## orthorhombic La2Te4SeS (Amm2)
r2SCAN+rVV10 results
elastic constant (C11): 118 GPa
elastic constant (C12): 72.4 GPa
elastic constant (C13): 9.5 GPa
elastic constant (C22): 116 GPa
elastic constant (C23): 10.0 GPa
elastic constant (C33): 62.2 GPa